Q: What does r²SCAN give for Ba$_5$FSi$_3$ [No. 140]?
A: The bulk modulus B$_0$ is 30 GPa.

Task: estimate the r²SCAN result for Cu$_2$Sc$_8$Zn [No. 12].
Answer: ρλ along the worst axis 37.5 ×10⁻¹⁶ Ω m² and current spin polarization -2 %